First-principles data

With r²SCAN, we obtain for vacancy-assisted manganese migration in molybdenum disilicide (I4/mmm) (on Mo's site, paired with a vacancy of Mo) (remark: not checked against measurements; an upper bound; a lower path may be missing; activation energies built on it missed their lab check) a migration barrier (within the (001) plane) of 6.26 eV and a top of the highest hop in which the guest moves (above the lowest guest-vacancy pair) of 4.21 eV.
With RPBE, we obtain for diffusion of the pair of substitutional W and a vacancy on Ni sites in bulk MnP-type NiSi (remark: not checked against measurements) a migration barrier of 1.97 eV.
With PBEsol on r2SCAN geometries, we obtain for vacancy-assisted molybdenum migration in nickel disilicide (Fm-3m) (on Ni's site, paired with a vacancy of Ni) (remark: not checked against measurements; an upper bound; activation energies built on it missed their lab check) a migration barrier (in all three dimensions) of 2.99 eV and a top of the highest hop in which the guest moves (above the lowest guest-vacancy pair) of 2.99 eV.